{"formula": "freestanding Hf0.5Zr0.5O2 membrane with (100) faces and 8 cation layers, derived from the tetragonal P42/nmc polymorph", "case": "indexing basis (a, b, c) = (3.6, 3.6, 5.2) Å, interleaved Hf and Zr planes, ε∥ = +3% (biaxial), both faces bare", "xc": "LDA on r2SCAN+rVV10 geometries", "remark": "not checked against measurements", "ΔE_bulk of the parent crystal at the same strain vs. the strain-free m-phase (P21/c) [meV per cation]": 166.7}
{"formula": "β-Si3N4(0001) with surface group densities of 6.0 nm⁻² (OH) and 6.0 nm⁻² (NH)", "case": "reaction N-H* + Mo(NMe2)4 → N-Mo(NMe2)3* + HNMe2 (Mo(NMe2)4 = tetrakis(dimethylamido)molybdenum), 1.50 nm² periodic slab, gas held at 10 Pa", "xc": "transition-state theory on optB88-vdW//r2SCAN+rVV10", "remark": "r2SCAN+rVV10 missed its lab check on sticking probabilities; a higher saddle may lie on the way; an unconfirmed saddle; its electronic state is in doubt; the slab has a lower form; with estimated vibrations", "base-10 logarithm of the unimolecular rate constant from the adsorbed state in s⁻¹ at 250 °C": -1.8}
{"formula": "amorphous Al2O3 with 7.2 OH per nm²", "case": "MoO2Cl2 adsorbed on a full inhibitor layer of CF3COOH (bound by CF3COOH + OH* → C2O2F3* + H2O; 3.6 per nm²), 1.11 nm² cell", "xc": "transition-state theory on HSE06-D3(BJ)//r2SCAN+rVV10", "remark": "not checked against measurements; one patch of a glass that a learned potential made; the slab has a lower form; with estimated vibrations", "Arrhenius Ea for molecular desorption at 400 °C [eV]": 0.69, "decadic logarithm of the molecular desorption rate constant in s⁻¹ at 250 °C": 11.1, "decadic logarithm of the molecular desorption rate constant in s⁻¹ at 400 °C": 12.6}
{"formula": "metal–ferroelectric–metal stack (P4mm BaTiO3 (001) film, TiC (001) electrodes, short-circuited)", "case": "16 cation planes thick, ending in TiO2 below and BaO above, rock-salt TiC strained to fit the film, abrupt single-domain model, polarized away from the top interface, planes counted from the interface that the polarization points away from", "xc": "r2SCAN+rVV10", "remark": "not checked against measurements; the electrode is strained by up to 8.2%", "avg. cation Bader charge, cation plane no. 13 [e]": 1.56, "avg. cation Bader charge, cation plane no. 14 [e]": 2.28, "avg. cation Bader charge, cation plane no. 15 [e]": 1.56, "avg. cation Bader charge, cation plane no. 16 [e]": 2.12}